DFT results

compound; symmetry; case; method; remark; E − E_ZB [meV atom⁻¹]
AlN; P63/mmc; started as NiAs type; LDA (VWN); doubtful: it includes the strain energy of another functional's geometry; 242.6